Calculated properties

CrTiHfSi₂ (Cmmm) / SG4 (remark: doubtful: the cell and its end members may not have kept one structure) / enthalpy of mixing ΔH_mix from the P4/mbm end members Hf₂CrSi₂ and Ti₂CrSi₂: 10.82 meV atom⁻¹
TiZrAs (I4/mmm), (100) slab, 7.5-Å-thick slab / DFT-PBEsol / surface energy: 2.09 J/m2
ZrHfS₂Te₂, neutral v_Te defect in a sheet, pure-element reservoirs, 36-atom supercell / PET-OMat-S (machine-learned potential) / ΔEf: 1.77 eV
GaNi₂Y (P6₃/mmc), (101̄0) slab, 10.6-Å-thick slab / DFT-PBEsol / surface energy: 2.05 J/m2
MoTaS₃Se (Cm), freestanding sheet, 1-layer-thick film / r2SCAN+D3(BJ) / DOS within ~0.2 eV of EF: 0.473 states/eV per atom
GaPSe₄ (P4̄2c), Sn_Ga defect, 1 of 4 replaced / DFT (r2SCAN) / total spin moment ms of the cell: 1 Bohr magnetons / largest local magnetic moment (spin contribution): 0.153 Bohr magnetons
BaLiBO₃ (P2₁/c) / PBE0-1/3 / calculated largest energy gap near the Fermi level: 7.706 eV / calculated energy gap between occupied and unoccupied states: 7.706 eV
BiSn₃Mg₄Sr₂ (P4̄m2), neutral v_Mg defect (site 2 of 3), supercell size: 30 atoms / DFT (r2SCAN) (remark: doubtful) / DOS within ~0.4 eV of EF: 0.276 states/eV per atom
TiZrSe₄ (P2/m), Rh_Zr defect, 1 of 4 replaced / rVV10 / substitution energy: 3.03 eV
TiHf₅N₆ (P2/m), neutral Ti_Hf defect (site 3 of 3), supercell size: 24 atoms / DFT (r2SCAN) / DOS within ~0.4 eV of EF: 0.342 states/eV per atom
Mn₄UP₂ (P4₂/mnm) / DFT-PBEsol / cell volume per atom: 12.4 Å³ per atom
LaCaSi₂ (Cmcm), (001) slab, 13.1-Å-thick slab / DFT (r2SCAN) / work function: 3.67 eV